aminated monoclinic HfO2(001), with 3.8 bridging NH2 and 3.8 bridging OH per nm², RuO4 adsorbed, 1.06 nm² cell
functional: r²SCAN+rVV10
remark: includes a rearrangement of the surface; the slab has a lower form
dipole moment change per cell upon adsorption (positive end outward = positive): -0.11 e Å
adsorption-energy ZPE correction: 0.04 eV
entropy of adsorption in the harmonic approximation at 250 °C and 1 bar: -176 J/(mol K)

clean TiN(100), reaction C6H13S* + H2 → HexSH + H* at a full inhibitor layer of hexanethiol (bound by HexSH → C6H13S* + ½ H2; 5.6 per nm²), 1.78 nm² cell, gas at 10 Pa
functional: transition-state theory on r²SCAN+rVV10
remark: this method missed its lab check on layers' densities and losses; a higher saddle may lie on the way; with estimated vibrations
log10 of the net rate per site in s⁻¹ at 150 °C, ignoring competing reactions: -18.2
log10 of the net rate per site in s⁻¹ at 250 °C, ignoring competing reactions: -12.9
log10 of the net rate per site in s⁻¹ at 350 °C, ignoring competing reactions: -9.3
log10 of the net rate per site in s⁻¹ at 450 °C, ignoring competing reactions: -6.8